Computed values

SbBN2 [P3m1], in the unit cell of AlBN2
functional: PBEsol
mean NN distance: 1.595 angstrom
average of the 4 shortest interatomic distances from the Sb site: 1.987 angstrom

Sn3SSe2 [I4/mmm], in the unit cell of Ge3SSe2
functional: PBEsol
mean NN distance: 2.709 angstrom
average of the 6 shortest interatomic distances from the Sn site: 2.747 angstrom